DFT-r2SCAN run on rhombohedral Tl2Nb3Se6 in R32, No. 155 finished: net magnetization = 0.0 μ_B/atom
a fit to the RPA's screening (on r²SCAN's bands) run on rhombohedral Sr2PI in R-3m, No. 166 finished: inverse screening length = 1.17 Å⁻¹
DFT-r2SCAN run on tetragonal BaGaGe5 in I-4m2, No. 119 finished: enthalpy of formation = -0.2 eV/atom
r²SCAN+rVV10 run on cubic Cs7SbTe in F-43m, No. 216 finished: net magnetization = 0.0 μ_B/atom